Q: What does PBEsol ΔSCF on HSE06 geometries give for a Si atom (bonded to 1 H at 1.50 Å, 1 O at 1.64 Å and 2 Si at 2.36 to 2.39 Å; 3.1 Å from the defect's centre; 1.0 Å into the Si from the interface) at a regular Si-Si bond with added 2 H (charge 0; 1.0 Å into the Si from the interface) in a stack of Si4O5N2 on Si(001) (remark: atoms' shifts narrowly missed their lab check; one small model of the interface; a bond of the stack has broken; the frozen core made Si's shifts 12% too large in test molecules)?
A: The binding-energy shift of the Si 2p photoemission line from its mean position in the defect-free Si interior is 0.99 eV, the initial-state Si 2p CLS vs. the mean line of the defect-free Si interior is 0.56 eV and the screening contribution to the Si 2p binding-energy shift with respect to the average inside the silicon without the defect is 0.43 eV.

Task: estimate the PBEsol ΔSCF on HSE06 geometries result for a Si atom (bonded to 3 O at 1.62 to 1.68 Å and 1 Si at 2.48 Å; 1.3 Å from the defect's centre; 3.9 Å into the amorphous SiO2 from the interface) at an O vacancy (charge 0; 5.1 Å into the amorphous SiO2 from the interface) in a stack of SiO2 on Si3N4 (remark: atoms' shifts narrowly missed their lab check; one small model of the interface; the frozen core made Si's shifts 12% too large in test molecules; includes this model's interface dipole).
Answer: Si 2p BE shift (reference: mean peak position inside the amorphous Si$_3$N$_4$, defect absent) 0.97 eV, initial-state Si 2p CLS vs. the mean line of the defect-free a-Si$_3$N$_4$ interior 0.49 eV and final-state term in ΔE$_B$(Si 2p), taking the interior mean of the defect-free amorphous Si$_3$N$_4$ as zero 0.48 eV

Q: What does HSE06 ΔSCF give for a Si atom (bonded to 3 O at 1.61 to 1.64 Å and 1 Si at 2.41 Å; 1.2 Å from the defect's centre; 3.3 Å into the amorphous SiO2 from the interface) at an O vacancy (charge 0; 2.7 Å into the amorphous SiO2 from the interface) in a stack of SiO$_2$/Si$_{0.5}$Ge$_{0.5}$(001) strained to Si (remark: atoms' shifts narrowly missed their lab check; one small model of the interface; the alloy is an ordered stand-in; the frozen core made Si's shifts 12% too large in test molecules; includes this model's interface dipole)?
A: The shift in the silicon 2p core-electron binding energy from its mean inside the pristine Si$_{0.5}$Ge$_{0.5}$ is 3.12 eV.

Task: estimate the PBEsol ΔSCF on HSE06 geometries result for a Si atom (bonded to 2 O at 1.61 to 1.62 Å, 1 N at 1.70 Å and 1 Si at 2.33 Å; bonded to the added N; 1.3 Å into the amorphous SiO2 from the interface) at a Si dangling bond (backed by two O and one Si) with added NH2 (charge 0; 1.7 Å into the amorphous SiO2 from the interface) in a stack of Si(110)–SiO$_2$ interface (remark: atoms' shifts narrowly missed their lab check; one small model of the interface; the frozen core made Si's shifts 12% too large in test molecules; includes this model's interface dipole).
Answer: binding-energy shift of the Si 2p photoemission line from its mean position in the defect-free Si interior 1.85 eV, initial-state Si 2p CLS vs. the mean line of the defect-free Si interior 0.59 eV and screening contribution to the Si 2p binding-energy shift with respect to the average inside the silicon without the defect 1.26 eV

Task: estimate the PBEsol ΔSCF on HSE06 geometries result for a Si atom (bonded to 1 F at 1.60 Å and 3 C at 1.88 Å; bonded to the added F; 0.8 Å into the 4H-SiC from the interface at the Si face (0001) of 4H-SiC) at a Si dangling bond (backed by three C) with added F (charge 0; at the interface at the Si face (0001) of 4H-SiC) in a stack of N-incorporated SiO$_2$ on the polar surfaces of 4H-SiC (remark: atoms' shifts narrowly missed their lab check; one small model of the interface; the frozen core made Si's shifts 12% too large in test molecules).
Answer: Si 2p core-level shift (CLS) referenced to the average binding energy inside the 4H-SiC with the defect absent 0.78 eV, initial-state term of the Si 2p XPS chemical shift, measured from the mean peak position within the 4H-SiC of the defect-free model 0.41 eV and final-state (FS) part of the silicon 2p photoemission line shift from the interior average of the 4H-SiC in the absence of the defect 0.37 eV

Task: estimate the HSE06 ΔSCF result for a Si atom (bonded to 2 Si at 2.34 to 2.42 Å and 1 Ge at 2.42 Å; 2.0 Å from the defect's centre; 6.4 Å into the Si0.5Ge0.5 from the interface) at a Si vacancy (charge -2; 7.7 Å into the Si0.5Ge0.5 from the interface) in a stack of coherently strained Si$_{0.5}$Ge$_{0.5}$ on (001) silicon (remark: atoms' shifts narrowly missed their lab check; one small model of the interface; not converged with the cell's size; the frozen core made Si's shifts 12% too large in test molecules).
Answer: Si 2p chemical shift relative to the same atom in the absence of the defect -0.96 eV

Task: estimate the PBEsol ΔSCF on HSE06 geometries result for a Si atom (bonded to 3 O at 1.63 to 1.67 Å and 1 Si at 2.37 Å; 1.4 Å from the defect's centre; 2.5 Å into the amorphous SiO2 from the interface) at an O vacancy (charge 0; 3.1 Å into the amorphous SiO2 from the interface) in a stack of amorphous Al2O3 on amorphous SiO2 (remark: atoms' shifts narrowly missed their lab check; one small model of the interface; the frozen core made Si's shifts 12% too large in test molecules).
Answer: Si 2p BE shift (reference: mean peak position inside the amorphous SiO$_2$, defect absent) -0.50 eV, initial-state Si 2p CLS vs. the mean line of the defect-free a-SiO$_2$ interior 0.04 eV and final-state term in ΔE$_B$(Si 2p), taking the interior mean of the defect-free amorphous SiO$_2$ as zero -0.54 eV

Task: estimate the HSE06 ΔSCF result for a Si atom (bonded to 3 O at 1.62 to 1.64 Å and 1 Si at 2.41 Å; 1.3 Å from the defect's centre; 2.6 Å into the amorphous SiO2 from the interface) at an O vacancy (charge 0; 3.4 Å into the amorphous SiO2 from the interface) in a stack of SiO2 on Si0.75Ge0.25(110) strained to Si (remark: atoms' shifts narrowly missed their lab check; one small model of the interface; the frozen core made Si's shifts 12% too large in test molecules).
Answer: Si 2p chemical shift relative to the same atom in the absence of the defect -0.54 eV

Task: estimate the r2SCAN ΔSCF on HSE06 geometries result for a Si atom (bonded to 2 O at 1.63 to 1.64 Å and 2 Si at 2.33 Å; bonded to the added O; 0.6 Å into the Si from the interface) at a Si dangling bond (backed by two Si and one O) with added OH (charge 0; 0.4 Å into the amorphous HfO2 from the interface) in a stack of HfO2 on Si(001) (remark: atoms' shifts narrowly missed their lab check; one small model of the interface; the frozen core made Si's shifts 12% too large in test molecules).
Answer: Si 2p chemical shift relative to the same atom in the absence of the defect 0.43 eV

Q: What does PBEsol ΔSCF on HSE06 geometries give for a Si atom (bonded to 1 Cl at 2.07 Å, 2 Si at 2.36 to 2.43 Å and 1 Ge at 2.41 Å; bonded to the added Cl; 0.5 Å into the Si0.75Ge0.25 from the Si0.75Ge0.25/SiO2 interface at the channel's upper face) at a Si dangling bond (backed by two Si and one Ge) with added Cl (charge 0; 0.5 Å into the amorphous SiO2 from the Si0.75Ge0.25/SiO2 interface at the channel's upper face) in a stack of HfO$_2$/SiO$_2$ on s-Si$_{0.75}$Ge$_{0.25}$(001) (pseudomorphic to Si) (remark: atoms' shifts narrowly missed their lab check; one small model of the interface; the alloy is an ordered stand-in; the frozen core made Si's shifts 12% too large in test molecules)?
A: The shift in the silicon 2p core-electron binding energy from its mean inside the pristine Si$_{0.75}$Ge$_{0.25}$ is 0.84 eV, the Si 2p ΔBE (initial-state part, ref. mean BE inside Si$_{0.75}$Ge$_{0.25}$ without the defect) is 0.67 eV and the Si 2p core-level shift due to final-state screening, measured from the interior average of the Si$_{0.75}$Ge$_{0.25}$ with the defect absent is 0.17 eV.

Q: What does HSE06 ΔSCF give for a Si atom (bonded to 3 O at 1.61 to 1.70 Å and 1 Si at 2.38 Å; 1.1 Å from the defect's centre; 1.2 Å into the amorphous SiO2 from the SiO2/HfO2 interface nearest the channel's upper face) at an O vacancy (charge 0; 1.6 Å into the amorphous SiO2 from the SiO2/HfO2 interface nearest the channel's upper face) in a stack of HfO$_2$-on-SiO$_2$ dielectric stack on the (001) surface of silicon (remark: atoms' shifts narrowly missed their lab check; one small model of the interface; the frozen core made Si's shifts 12% too large in test molecules; includes this model's interface dipole)?
A: The binding-energy shift of the Si 2p photoemission line from its mean position in the defect-free Si interior is 3.29 eV.

Task: estimate the r2SCAN ΔSCF on HSE06+D3(BJ) geometries result for a Si atom (bonded to 4 O at 1.58 to 1.80 Å; 2.7 Å from the defect's centre; 3.8 Å into the amorphous SiO2 from the interface) at an O vacancy (charge +2; 1.8 Å into the amorphous SiO2 from the interface) in a stack of a-SiO$_2$/ML-MoS$_2$ (remark: atoms' shifts narrowly missed their lab check; one small model of the interface; includes a wider rearrangement of the stack; the frozen core made Si's shifts 12% too large in test molecules).
Answer: Si 2p chemical shift relative to the same atom in the absence of the defect 2.11 eV